DFT results

| formula | case | functional | remark | result |
|---|---|---|---|---|
| amorphous oxide of Ga and Zn in the atomic ratio 1:1 | Ga atom (bonded to 4 O at 1.79 to 1.98 Å), pristine, quenched model 5 | r2SCAN with semicore states | such values missed their lab check; a learned potential made the glass | C_Q (e²qQ/h) of ⁷¹Ga -28.2 MHz |
| amorphous oxide of Ga and Zn in the atomic ratio 5:1 | Ga atom (bonded to 4 O at 1.75 to 1.91 Å), pristine, quenched model 4 | r2SCAN with semicore states | such values missed their lab check; a learned potential made the glass | C_Q (e²qQ/h) of ⁷¹Ga -28.2 MHz |
| amorphous In-Ga oxide (In:Ga = 1:2) | Ga atom (bonded to 6 O at 1.88 to 2.20 Å), defect-free, quenched sample 7 | LAK on r2SCAN geometries | such values missed their lab check; a learned potential made the glass | C_Q (e²qQ/h) of ⁷¹Ga 14.9 MHz |
| amorphous oxide of Ga and Zn in the atomic ratio 2:1 | Ga atom (bonded to 5 O at 1.85 to 2.11 Å), pristine, quenched model 5 | LAK on r2SCAN geometries | such values missed their lab check; a learned potential made the glass | C_Q (e²qQ/h) of ⁷¹Ga -21.0 MHz |
| amorphous oxide of In and Ga in the atomic ratio 1:5 | Ga atom (with a share of the trapped electrons; neighbours O at 1.91, 1.94, 2.09 and 2.25 Å; nearest metal Ga at 2.65 Å; 1.48 Å from the defect) at an O vacancy (charge 0; the missing O was bonded to 3 Ga; nearest metals Ga at 1.5 Å, Ga at 1.6 Å, Ga at 2.1 Å, Ga at 3.3 Å and Ga at 3.4 Å) | DFT (r2SCAN) | such values missed their lab check; a learned potential made the glass; the sign means little, as η is near 1 | C_Q (e²qQ/h) of ⁷¹Ga -14.2 MHz; electric field gradient asymmetry parameter 0.95 |
| amorphous In-Ga-Zn oxide (In:Ga:Zn = 1:4:1) | Ga atom (bonded to 4 O at 1.83 to 1.95 Å) (the highest in coupling of 3 such), defect-free, quenched sample 7 | r2SCAN with semicore states | such values missed their lab check; a learned potential made the glass | C_Q (e²qQ/h) of ⁷¹Ga 23.5 MHz |
| glassy Ga₂O₃ | Ga atom (bonded to 5 O; 3.85 Å from the defect) at an O vacancy (charge +2; the missing O was bonded to 3 Ga; nearest metals Ga at 2.4 Å, Ga at 2.5 Å, Ga at 2.7 Å, Ga at 3.1 Å and Ga at 3.7 Å) | LAK on r2SCAN geometries | such values missed their lab check; a learned potential made the glass; includes a lasting rearrangement of the glass | C_Q (e²qQ/h) of ⁷¹Ga 10.6 MHz |